Simulation summary

We ran DFT (PBEsol) on ordered Hf1.5Zr0.5Sn [P-4m2] (-1% isotropic strain within the (001) plane) and found that its volume is 21.6 Å3/atom.

When Cs1 Na1 Te1 [P-6m2] is calculated with vdW-DF3-opt1, the volume is 41.1 Å3/atom.